1. Ti2VO4 (P4122): r²SCAN+U theoretical density 4.42 g/cm³, ΔE vs. competing phases 55 meV/atom